First-principles data

reaction Ru(cymene)(chd)* → Ru(cymene)* + chd* on Ru(10-15) precovered with 0.6 cymene per nm², 1.69 nm² cell, chd: 1,3-cyclohexadiene, cymene: p-cymene | harmonic transition-state theory on rev-vdW-DF2 (remark: this method missed its lab check on clean surfaces' barriers; an adsorbate's ring lies on the surface, and has nearly left its metal; it may split as it lands; the barrier may be far too high, as the path may not begin at the reactant's lowest pose; the layer rearranges into a higher form than its reference, and a lower one may exist; close to its periodic image, so may depend on the cell's size; the search may have missed a lower arrangement of the layer; may be too fast, as any rise to the separated fragments isn't counted) | log10 k_fwd (s⁻¹) at 200 °C 2.9 | log10 k_fwd (s⁻¹) at 300 °C 4.8 | log10 k_fwd (s⁻¹) at 400 °C 6.1
clean iridium (111) surface, ordered monolayer of the alcohol C10H5F17O (R-OH → RO* + ½ H2, R = 1H,1H,2H,2H-perfluorodecyl), 3.14 molecules per nm², 2 per cell | r²SCAN+rVV10 on rev-vdW-DF2 geometries (remark: not checked against measurements; a thicker slab probably binds a little more strongly) | SAM formation energy per molecule vs the unfunctionalized surface and gas-phase precursor (negative if exothermic) -0.86 eV
isolated niobium adatom on an unsupported 2H-MoS2 monolayer | r²SCAN+rVV10 (remark: the same atoms are lower as another defect; such values missed their lab check) | E(+/0) - E_VBM 0.83 eV | E_CBM - E(+/0) 0.94 eV | CTL (+1/0) w.r.t. vacuum -5.33 eV | E(0/-) - E_VBM 2.13 eV | E_CBM - E(0/-) -0.37 eV | CTL (0/-1) w.r.t. vacuum -4.03 eV
rock-salt MgO, sodium dopant on a magnesium site next to a hydrogen interstitial, charge 0, Cs symmetry, local vibrational mode: the 3rd highest of 3, a bend or wag of H across its bond to O | r²SCAN | ν_harm 906 cm⁻¹
amorphous LaAlO3, reaction La-O + HCl → La-Cl + H-O of one molecule with one La-O bond, at one 2.28 Å bond picked for a low transition state, with the attacked La bonded to 6 O, and the leaving O to 3 La at angles of 103° and 114° to the bond, before the molecule comes | r²SCAN+rVV10 (remark: a learned potential made the glass) | Bader atomic charge Q of the attacked lanthanum centre 2.12 e | Bader charge q(O) of the leaving atom -1.34 e
reaction Rh(EtCp)(chd)* → Rh(cyclo[C(CHCH3)CHCHCHCH])(chd)* + H* on Rh(111), chd: 1,3-cyclohexadiene | harmonic transition-state theory on optB88-vdW//rev-vdW-DF2 (remark: the same calculation in rev-vdW-DF2 missed its lab check on barriers; an adsorbate's ring lies on the surface, and has nearly left its metal) | log10 kb (s⁻¹ per site, unit coverages) at 300 °C -7.6
perovskite SrTiO3 with 4 Ca for Sr in 8 formula units, one quasi-random cell, (111) film clamped to the lattice of SrRuO3, space group P1 | r²SCAN+rVV10 (remark: not checked against measurements) | relative contribution of O orbitals to the VB edge 0.98 | normalized projection of the CBM onto Ti atoms 0.93
AlN(0001) with 0.75 ML NH2 and 0.25 ML NH3 together capping every top Al atom, Al atom (bonded to 3 C, and to N of the surface) of intact adsorbed AlEt3, coverage 1.00 per nm² | PBEsol ΔSCF on r²SCAN+rVV10 geometries (remark: not checked against measurements; the slab has an unscreened polarization field) | Al 2p3/2 core-level shift (CLS) referenced to Al with 3 bonded C neighbors in the isolated AlEt3 molecule -2.81 eV
supported Sb_3 cluster on hydroxylated α-Al2O3(0001) at a bridging-OH density of 15.3 nm⁻², unreacted with the surface | PBEsol (remark: the same calculation in r2SCAN+rVV10 missed its lab check; the flat form isn't level) | energy change on going from the flat-lying to the heaped or upright form 0.54 eV
amorphous In-Ga mixed oxide with a molar In-to-Ga ratio of 3:1, In atom (neighbours O at 2.12, 2.19, 2.21, 2.22 and 2.41 Å; H at 1.85 Å; nearest metal In at 3.03 Å; 1.85 Å from the defect) at an O vacancy holding one H (charge -1; as H on metal; the missing O was bonded to 3 In and 1 Ga; nearest metals In at 2.1 Å, In at 2.2 Å, Ga at 2.5 Å, In at 2.7 Å and In at 3.6 Å) | LAK on r²SCAN geometries (remark: such values missed their lab check, which had only other elements; a learned potential made the glass; it may ionize in a larger cell; metals trap two of the electrons, and in HSE06 such forms are almost never as stable as charge +1) | ¹¹⁵In quadrupolar coupling constant C_Q -76 MHz | EFG tensor asymmetry 0.51
amorphous In-Zn oxide (In:Zn = 5:1), mean spectrum of 8 random O atoms, defect-free, quenched sample 7, 1 eV broadening, energy scale calibrated to ZnO's measured peak | LAK with a full core hole on r²SCAN geometries (remark: not checked against measurements; a learned potential made the glass) | oxygen K-edge photoabsorption cross section at peak 1 of 2 0.93 Mb | O K-edge XAS intensity at the top of peak 2 of 2 (as a cross section) 0.65 Mb
hexagonal La2O3 (space group P-3m1), Al on La's site, charge -1, Cs but nearly C3v symmetry, local vibrational mode: the 4th highest of 4, mainly a stretch of O-Al | r²SCAN (remark: its lab check passed, but had no case like this) | ν_harm 610 cm⁻¹ | harmonic frequency ω with an O atom 1.81 Å away from the defect's Al labeled as ¹⁸O instead of ¹⁶O 599 cm⁻¹